formula; case; functional; remark; energy relative to the average of the two neighboring charge states (positive if this form is never stable) [eV]
amorphous InGaZnO4 of low density (5.24 g/cm³); "O vacancy (charge +1; the missing O was bonded to 1 In, 1 Ga and 1 Zn; nearest metals In at 2.3 Å, Zn at 2.6 Å, Zn at 2.8 Å, Ga at 2.9 Å and In at 3.1 Å)"; HSE06 hybrid DFT; "not checked against measurements; a learned potential made the glass; it may ionize in a larger cell"; 0.26